Simulation summary

| crystal | space group | system | method | result |
|---|---|---|---|---|
| Fe5Ga7 | I4mm | on the lattice of Fe5Sn7 | DFT (PBEsol) | DOS within ~0.4 eV of EF 0.691 states/eV per atom; degree of spin polarisation around EF -34.28 %; maximum site-projected spin moment 2.253 Bohr magnetons |
| Pt2VTa | P4/mmm | - | DFT (r2SCAN) | DOS within ~0.4 eV of EF 0.699 states/eV per atom |
| VTi3SiC2 | Cmcm | in the HfTi3SiC2 lattice | hybrid DFT (HSE06) | DOS within ~0.4 eV of EF 0.298 states/eV per atom |
| TiMo2AlC2 | P63/mmc | - | hybrid DFT (HSE06) | DOS within ~0.4 eV of EF 0.347 states/eV per atom; Hill shear modulus 131.9 GPa; Young's modulus (Voigt–Reuss–Hill average) 335.5 GPa; C11 406.6 GPa; C12 205.4 GPa; C13 146.1 GPa |